| formula | space group | case | theory | remark | result |
|---|---|---|---|---|---|
| diamond cubic Si | Fd-3m | Se on Si's site next to interstitial O, charge +2, Cs symmetry, local vibrational mode: the highest of 2, an asymmetric Si-O-Si stretch | r2SCAN | - | harmonic wavenumber 1125 cm-1; harmonic wavenumber (64-site cell, one k-point) 1138 cm-1; harmonic wavenumber (¹⁸O in place of ¹⁶O at the defect's O) 1074 cm-1; harmonic wavenumber (³⁰Si in place of ²⁸Si at a Si 1.59 Å from the defect's O) 1119 cm-1 |
| α-cristobalite SiO2(101) with 4.9 single silanols per nm² | - | gain peak (mostly the Si-H stretch of SiH2 bonded to two O; the higher in wavenumber of 2 such) in the infrared difference spectrum (after less before, reacting groups only, field normal to the surface, 20 cm-1 line width) of the step O-SiH2I* + H2O → O-SiH2(OH)* + HI (earlier: SiH2I2 binds at O-H and loses I as HI), 1.6 nm² cell | r²SCAN+rVV10 | such values missed their lab check in r2SCAN+rVV10; the product may have lower forms | harmonic wavenumber 2261 cm-1 |